DFT results

An O atom (bonded to C, and to Hf of the surface; accepting an H bond from O) of intact adsorbed acetylacetone (enol) on amine-functionalized monoclinic HfO$_2$(001) bearing 3.8 bridging NH$_2$ and 3.8 bridging OH groups per square nanometer (adsorbate coverage of 0.95 per nm²) was studied in r2SCAN ΔSCF on r2SCAN+rVV10 geometries (remark: not checked against measurements; the surface is metastable, as it has a lower form; at best metastable, as a reacted form is lower), where its core-level O 1s binding-energy shift (relative to O bonded to C in gaseous Hacac) equals -0.35 eV, its initial-state part of the O 1s shift (relative to O bonded to C in gaseous Hacac) equals 0.95 eV and its final-state (screening) part of the O 1s shift (relative to O bonded to C in gaseous Hacac) equals -1.30 eV.
A Zn atom (bonded to 4 O; 2.89 Å from the defect) at an O vacancy with one H 4.2 Å away (charge -1; as H on metal; the missing O was bonded to 1 Ga and 3 Zn; the metals nearest to the vacant site are Zn at 1.4 Å, Zn at 1.4 Å, Zn at 1.6 Å, Zn at 3.4 Å and Zn at 3.4 Å) in amorphous mixed oxide of indium, gallium and zinc in the atomic proportions 1:3:6 was studied in LAK on r2SCAN geometries (remark: such values missed their lab check; a learned potential made the glass; metals trap two of the electrons, and in HSE06 such forms are almost never as stable as charge +1; the sign means little, as η is near 1), where its quadrupole coupling C_Q of ⁶⁷Zn equals 35.9 MHz.
A surface Ti atom (bonded to 5 O, and to O of the adsorbate; 1.6 Å below the adsorbate-free surface's top heavy atom) beside the adsorbed product of the step OH* + HCOOH → O2CH* + H2O on anatase TiO$_2$(001) hydroxylated to 4.7 terminal OH groups/nm² (adsorbate coverage of 0.78 per nm²) was studied in PBEsol ΔSCF on r2SCAN+rVV10 geometries (remark: the real surface's full reconstruction is left out; the product may have lower forms; less sure for a transition metal in a compound), where its core-level Ti 2p3/2 binding-energy shift (relative to the substrate's own line) equals 0.13 eV.
Within PBE0-D3(BJ)/SMD//B3LYP-D4, hydrolytic cleavage of the germanium–silicon bond of the SiGe model compound GeH$_2$(OH)-SiH$_3$ facilitated by aqueous NH$_3$ (explicit solvation by 3 extra waters, 1 molar etchant, direct channel, not via an adduct) (remark: this method missed its lab check; the change with temperature is unreliable; ωB97M-V's barriers for Ge and SiGe are far above those from measured etch rates) is found to have a log10 of the Eyring rate per bond in s⁻¹ (80 °C, 1 mol/L of etchant) of -6.6.
Within r2SCAN ΔSCF on HSE06 geometries, a Ge atom (bonded to 2 Si at 2.40 to 2.41 Å and 1 Ge at 2.58 Å; 2.1 Å from the defect's centre; 2.2 Å into the Si0.5Ge0.5 from the interface) at a Ge vacancy (charge 0; 0.7 Å into the Si0.5Ge0.5 from the interface) in a stack of pseudomorphic Si$_{0.5}$Ge$_{0.5}$/Si(001) (remark: atoms' shifts narrowly missed their lab check; one small model of the interface; includes a wider rearrangement of the stack; atoms move off their sites) is found to have a core-level Ge 2p binding-energy shift (relative to the same atom without the defect) of -0.18 eV.
Within PBE0-D3(BJ)//ωB97X-D3(BJ), the gas-phase dissociative ionization e⁻ + CrO2(OH)(OtBu) → CrO2(OH)⁺ + OtBu + 2 e⁻ (remark: not checked against measurements) is found to have a thermochemical threshold energy at 0 K of 13.37 eV.
Within r²SCAN, the 13 non-hydroxyl O atoms (those within 4 Å of the defect) at interstitial H (charge -1; as a hydroxyl; nearest metals Ga at 2.3 Å, Ga at 2.5 Å, In at 2.5 Å, Ga at 2.9 Å and In at 3.0 Å) in amorphous In-Ga-O with In:Ga = 1:2 (remark: not checked against measurements; a learned potential made the glass; metals trap two of the electrons, and in HSE06 such forms are almost never as stable as charge +1; includes a lasting rearrangement of the glass; without the cell's charged background, about 0.2 eV higher per unit of positive charge) is found to have a mean initial-state O 1s binding-energy shift (relative to the same atoms without the defect) of 0.10 eV.
AlSb (F-43m) with Zn replacing 1.56% of the Al atoms (2.7×10²⁰ cm⁻³) (periodically arranged neutral impurities, cell dimensions from r2SCAN+rVV10 for the undoped crystal, no spin-orbit interaction) was studied in r²SCAN (remark: the same calculation in HSE06 missed its lab check), where its theoretical change in the band gap (undoped host with as many holes in jellium) equals 0.009 eV, its optical effective mass (undoped host with as many holes in jellium) equals 0.401 m_e and its unscreened plasma energy (undoped host with as many holes in jellium) equals 0.959 eV.
Within PBEsol on r2SCAN geometries, one impact of a neutral 50 eV Ar atom on bare (100) face of Si with tilted dimers in p(2×2) periodicity (incident along the surface normal, on a trajectory passing 1.31 Å from the Si atom 0.7 Å below the top and 0.90 Å from the Si atom 1.4 Å below the top, substrate at 0 K) (remark: not checked against measurements; the slab is thin for this impact; not converged with the k-mesh; one trajectory, not a mean) is found to have a lasting energy change (of the relaxed slab and whatever left it, at rest, over the untouched slab and the free projectile) of 6.05 eV.
A surface O atom (bonded to H and 3 Zn; level with the adsorbate-free surface's top heavy atom) beside reacted acetic acid (split into C2H3O2 (on Zn) and H (on O)) on pristine wurtzite ZnO(10$\bar{1}$0) (adsorbate coverage of 0.75 per nm²) was studied in r2SCAN+rVV10 (remark: other products may be lower), where its bond length O-H equals 0.96 Å, its shortest bond length O-Zn equals 2.02 Å and its longest bond length O-Zn equals 2.07 Å.
O elimination from adsorbed CO$_2$ to adsorbed CO on Al-terminated RuAl(100) already carrying 11.2 CO/nm² (simulation cell of 1.07 nm² in the surface plane) was studied in rev-vdW-DF2 (remark: not checked against measurements; an adsorbed state may be short-lived; the layer rearranges into a higher form than its reference, and a lower one may exist), where its reaction energy (each species adsorbed separately) equals 0.85 eV.
An O atom (neighbours Ga at 1.88 Å (which has 3 O), Ga at 1.91 Å (4 O), Ga at 2.04 Å (4 O); 2.8 Å from the defect) at an O vacancy holding one H (charge 0; as H on metal; the missing O was bonded to 2 Ga and 1 Zn; nearest metals Ga at 1.8 Å, Zn at 2.0 Å, Ga at 2.2 Å, Ga at 2.6 Å and Ga at 2.8 Å) in amorphous Ga-Zn-O with Ga:Zn = 5:1 was studied in LAK on r2SCAN geometries (remark: not checked against measurements; a learned potential made the glass; it may ionize in a larger cell; this form is never the stable one in HSE06), where its isotropic ¹⁷O hyperfine coupling equals -129 MHz, its principal ¹⁷O hyperfine value (smallest in size) equals -116 MHz, its principal ¹⁷O hyperfine value (middle in size) equals -116 MHz and its principal ¹⁷O hyperfine value (largest in size) equals -155 MHz.